Computed values

Task: estimate the HSE06 result for substitutional In on the Zn site in monoclinic Sr2ZnTeO6 (C2/m) (1 out of 4) (remark: doubtful: it includes the strain energy of another functional's geometry).
Answer: substitution energy 1.15 eV

Q: What does r²SCAN give for Cu substituting for Pd (next to 8 Pd and 4 Sc) in ScHfPd6 (P4/mmm) (1 in 24)?
A: The lattice constant a is 3.978 Å, the lattice constant c is 7.893 Å, the mean distance from the doped site to its 12 nearest neighbours is 2.795 Å and the change in volume per atom is -0.628 %.

Q: What does r²SCAN give for the tetragonal LaPd7As2 (100) surface (I4/mmm) (4.1 Å thick film) (remark: doubtful)?
A: The density of states within about 0.2 eV of the Fermi level is 0.626 states/eV per atom.

Task: estimate the PET-OMat-S (machine-learned potential) result for tetragonal Hf2VGe2 (P4/mbm).
Answer: formation energy -0.59 eV per atom

Task: estimate the SevenNet-l3i5 (machine-learned potential) result for substitutional Cu on the Ti site in ilmenite-type magnesium titanium trioxide (1 out of 14).
Answer: substitution energy 9.26 eV

Q: What does HSE12s give for substitutional Ga on the Sn site in a sheet of ZrSnSe4 (x_Ga = 25%)?
A: The density of states within about 0.4 eV of the Fermi level is 0.306 states/eV per atom.

Q: What does PBEsol give for the monoclinic Cs2Tl3Cl5 (100) surface (C2/m) (13.3 Å thick film)?
A: The computed smallest direct gap is 3.039 eV.

Task: estimate the HSE06 result for HfZrRuRh (F-43m) (remark: doubtful: it includes the strain energy of another functional's geometry).
Answer: formation energy -0.92 eV per atom

Task: estimate the r²SCAN result for the (110) surface of TiAu3Zn2 (P4/mmm) (10.8 Å film).
Answer: mean distance to the nearest neighbour 2.703 Å, distance between the film's outermost nuclei 8.845 Å and shortest distance between two atoms 2.662 Å

Task: estimate the PET-OMat-S (machine-learned potential) result for tetragonal Ti2NbCN2 (I4mm) (remark: without LO-TO splitting).
Answer: highest zone-center phonon 669 cm⁻¹

Task: estimate the PBEsol result for CaMoO4 (P4/nbm).
Answer: formation energy -2.57 eV per atom
As measured, CaMoO4 (I41/a) has a formation enthalpy of -1541.4 kJ/mol, or -2.6626 eV/atom (single crystal, 298 K).

Task: estimate the SG4 result for Te substituting for Se (next to 3 Cd and 3 Mg) in MgCd2SSe2 (P3m1) (1 in 18) (remark: doubtful: it includes the strain energy of another functional's geometry).
Answer: substitution energy 0.89 eV